Computed values

[PBEsol on r2SCAN+rVV10 geometries] ferroelectric Pca2_1 Hf0.5Zr0.5O2(001) film sandwiched between Ta-terminated TaN(111) electrodes under short-circuit conditions, 8 cation planes thick, ordered alloy, rock-salt TaN strained to fit the film, abrupt single-domain model, polarization counted from cubic fluorite, with 1 O added for each outermost cation at its top interface, polarized toward the top interface (remark: not checked against measurements; an electrode reconstructed; an electrode reconstructed in the reference capacitor; includes any change in the interface's reconstruction): O insertion energy at the stoichiometric interface (μO from O2 at 0 K, no correction applied) = -4.47 eV per O added
[PBEsol with a finer k-mesh on r2SCAN+rVV10 geometries] ferroelectric Pca2_1 HfO2(001) film sandwiched between Ti-terminated TiN(111) electrodes under short-circuit conditions, 8 cation planes thick, rock-salt TiN strained to fit the film, abrupt single-domain model, polarization counted from cubic fluorite, with 1 O added for each outermost cation at its top interface, polarized away from the top interface (remark: not checked against measurements; includes any change in the interface's reconstruction): O insertion energy at the stoichiometric interface (μO from O2 at 0 K, no correction applied) = -4.80 eV per O added